Simulation summary

orthorhombic BaAu2SiTe4 (I222, no. 23), temperature: 300 by HSE => lattice thermal conductivity along c at 300 K by the Boltzmann equation in HSE06 0.48 W/(m K)